Simulation summary

| Formula | Symmetry | Theory | Result |
|---|---|---|---|
| SrCaTi2O6 | Pmc21 | HSE06 | calculated E_g (direct) 3.90 eV |
| ordered Sn0.5Ge0.5ClF | P21 | r2SCAN+rVV10 | calculated E_g (direct) 3.85 eV |
| PNS2 | C2 | HSE06 | calculated E_g (direct) 3.15 eV |
| KAuBr3 | C2/m | HSE06 | calculated E_g (direct) 1.05 eV |
| K2RhInH6 | R3m | HSE06 | calculated E_g (direct) 2.45 eV; theoretical density 3.21 g/cm^3; formation energy ΔE_cp relative to the most competing phases 127 meV/atom |
| GeAs2Te4 | R-3m | HSE06 | calculated E_g (direct) 0.67 eV |
| K4LiNb3O10 | Cm | r2SCAN | calculated E_g (direct) 3.40 eV |
| HgICl | Pmmn | HSE06 | calculated E_g (direct) 1.95 eV |